According to HSE12s, TaV2Ni (Ama2) (remark: doubtful: it includes the strain energy of another functional's geometry) has an energy of mixing from Ta3Ni and V3Ni in the Pm-3n structure of 24.66 meV/atom.
According to RPA@r²SCAN, TaV5Ni2 (P-4m2) has an energy of mixing from Ta3Ni and V3Ni in the Pm-3n structure of -1.814 meV/atom.